{"compound": "rocksalt AgCl", "system": "(111) in-plane biaxial strain of -3%", "method": "GGA-PBE", "energy relative to the unstrained cell [meV/atom]": 4.111, "mean in-plane stress, positive in tension [GPa]": -0.952}